1. mercury silver iodide HgAg2I4 [No. 121]: PBEsol formation energy -0.42 eV per atom
2. La-Mg-Ga compound La3Mg2Ga [No. 164]: HSE06 formation energy -0.32 eV per atom
3. Sr2GaAuN [P4/mmm]: r²SCAN formation energy -0.56 eV per atom
4. tin zirconium sulfide SnZr3S8 [No. 12]: rVV10 formation energy -1.37 eV per atom
5. Te4Sb3AsSe2 [No. 8]: HSE06+D3(BJ) formation energy -0.15 eV per atom
6. cobalt iridium germanide CoIrGe2 [No. 26]: SevenNet-l3i5 (machine-learned potential) formation energy -0.28 eV per atom
7. Pt-Cu-Zn compound Pt2CuZn [No. 123]: OFR2 formation energy -0.37 eV per atom
8. Sr-Ni-Zn-Al compound SrNiZnAl2 [No. 107]: r2SCAN-L formation energy -0.35 eV per atom
9. Rh4As4Se3S [Cm]: vdW-DF-cx (remark: doubtful: it includes the strain energy of another functional's geometry) formation energy -0.56 eV per atom
10. GaPTe2 [No. 166]: r²SCAN formation energy 0.10 eV per atom
11. Ca-Cu-Al compound CaCuAl [No. 189]: r²SCAN formation energy -0.25 eV per atom
12. Hf3Ni2IrCu3Al3 [Imm2]: HSE06 formation energy -0.58 eV per atom
13. Ru-Ir compound RuIr7 [No. 225]: revTPSS formation energy -0.02 eV per atom
14. Sn3Ge2C [No. 119]: PBEsol formation energy 0.47 eV per atom
15. CaPd2PGe [No. 107]: r²SCAN formation energy -0.84 eV per atom
16. Hf3NbC2N2 [No. 65]: mBEEF (remark: doubtful: it includes the strain energy of another functional's geometry) formation energy -1.31 eV per atom